DFT results

Crystal & Space group & Case & Method & Remark & Result \\
\hline
Y$_4$HfZrN$_6$ & C2/m & -3.6% biaxial strain in the (001) plane, other dimensions held & PET-MAD-S 1.6 (machine-learned potential) & without LO-TO splitting & highest-frequency Γ mode without LO–TO splitting 600 cm-1 \\
RbKNb$_2$O$_6$ & R3m & - & MACE-MPA-0 (machine-learned potential) & - & mean atomic volume 14.1 Å³ per atom \\
SiGe$_2$ & Cm & - & PET-OMat-S (machine-learned potential) & - & largest normal-mode wavenumber at the simulation cell's Brillouin-zone center 392.2 cm-1 \\
TiNi2 & Cmcm & - & r2SCAN+rVV10 & - & mean atomic volume 12.0 Å³ per atom \\
Ga2SbBi & I-42d & - & GGA-PBEsol & doubtful & orientation-averaged phonon thermal conductivity at 300 K 9.989 W m⁻¹ K⁻¹; κ$_{lat}$ ⊥ c at 300 K 10.25 W m⁻¹ K⁻¹; c-axis lattice thermal conductivity at 300 K 9.463 W m⁻¹ K⁻¹; mean phonon thermal conductivity κ$_{ph}$ at 300 K, excluding phonon-isotope scattering 10.09 W m⁻¹ K⁻¹ \\
ScAlF$_6$ & Fm-3m & - & SOGGA11 & - & heat of formation -3.53 eV per atom \\
Pb$_2$Si & I-4m2 & - & GGA-PBEsol & - & density of electronic states g(E) within roughly 0.2 eV on either side of the Fermi level 0.258 states/eV per atom; shear modulus (VRH average) 12.74 GPa; E$_{Hill}$ 34.52 GPa; single-crystal elastic constant C11 55.58 GPa; single-crystal elastic constant C12 30.60 GPa; single-crystal elastic constant C13 33.11 GPa \\
CaAuSi$_3$ & I4mm & - & N12 & - & mean atomic volume 17.6 Å³ per atom \\
InAl4SbAs4 & R3m & +0.5% biaxial strain in the (11-20) plane & PET-OMAD-S (machine-learned potential) & - & lowest zone-centre optic mode frequency (negative when imaginary) 36.04 cm-1 \\
vanadium disulfide & R3m & -3.6% uniaxial strain along [1-100], other dimensions held & SCAN+rVV10 & - & magnetic moment 0.32 Bohr magnetons per atom \\
MgAgInSi & Cm & - & GGA-PBEsol & - & lowest zone-centre optic mode frequency (negative when imaginary) 81.23 cm-1 \\
TiAg3 & P63/mmc & - & HSE03 & - & magnetic moment 0.50 Bohr magnetons per atom \\
RbGeSbBr$_6$ & P312 & -1% uniaxial strain along [0001] & r²SCAN & - & ΔE vs. the undeformed cell 0.067 meV atom⁻¹; σ (uniaxial, tension positive) -0.056 GPa \\
InBP2 & R3m & +2.4% uniaxial strain along [1-100] & r²SCAN & - & ΔE vs. the undeformed cell 3.255 meV atom⁻¹; σ (uniaxial, tension positive) 2.269 GPa \\
HgZn$_3$Te$_4$ & P-43m & - & HSE & without LO-TO splitting & highest-frequency Γ mode without LO–TO splitting 172 cm-1 \\
Pb$_3$S$_2$Se & I4/mmm & at 4 GPa & HSE12 & - & calculated minimum direct band gap 0.691 eV \\